We ran r²SCAN on NiCoO2 (R-3m) ((0001) plane strained biaxially by +1.2%) (remark: without LO-TO splitting) and found that its highest optical phonon frequency at Γ is 750 cm⁻¹.
We ran HSE06+D3(BJ) on AsFCl2 (Cm) (remark: doubtful: it relaxed to a cell whose proportions differ from the given one's by over 8%; without LO-TO splitting) and found that its highest optical phonon frequency at Γ is 603 cm⁻¹.